Simulation summary

We ran DD-RSH-CAM on Sc on Bi's site in rhombohedral Bi2Te3 (space group R-3m) and found that its distance from the Sc atom to its nearest neighbour, Te (charge 0) is 2.96 Å and its displacement of the Sc atom from the lattice site (charge 0) is 0.23 Å.